compound	symmetry	method	remark	n-type Fermi-level limit below the conduction band edge [eV]
β-K2SO4-type Ba2SiO4	-	r2SCAN with HSE06 band edges	-	0.96
1T-HfS2	P-3m1, #164	r2SCAN+rVV10 with HSE06 band edges	-	-1.11
P2N6H10S	P21/c	r2SCAN+rVV10 with HSE06 band edges	-	1.84
Tb3CuSiSe7	P63	r2SCAN with HSE06 band edges	-	0.70
hexagonal Li2Ba2SbAs	P-6m2, #187	r2SCAN+rVV10 with HSE06 band edges	only lower bounds	-0.23
tetragonal SrMg3SiN4	I41/a, #88	r2SCAN with HSE06 band edges	-	0.43
hexagonal PrErH2Cl4	P-6m2, #187	r2SCAN+rVV10 with HSE06 band edges	-	0.31
RbH2PO2	Pnma	r2SCAN with HSE06 band edges	only lower bounds	2.57
monoclinic C9H7NO4Zn	C2/c, #15	r2SCAN+rVV10 with HSE06 band edges	only lower bounds	0.37